Calculated properties

- rutile GeO2 (P42/mnm) with W at 6.25% of the Ge positions and a dopant density of 2.2 × 10²¹ /cm³, periodic array of neutral dopants, at the undoped r2SCAN lattice, site symmetry mmm, no spin-orbit coupling: HSE06 on r2SCAN geometries (remark: not checked against measurements; another form is close in energy, and other methods may prefer it) average energy above E_V of the second-lowest minority-spin W d-derived level in the CB 6.00 eV, lower edge of the second-lowest minority-spin W d band in the conduction band relative to the VBM 5.87 eV, highest energy of the second-lowest minority-spin tungsten d level in the conduction band above the valence-band top 6.20 eV, electron occupancy of the next-to-lowest minority-spin W d level lying in the conduction band 0.0 %, W site share of the second-lowest spin-minority W d resonance in the conduction band 71 %